DFT results

crystal; symmetry; method; harmonic mean of the directional hole effective masses [m0]
SbGaO2S; P4mm, tetragonal; r2SCAN; 0.619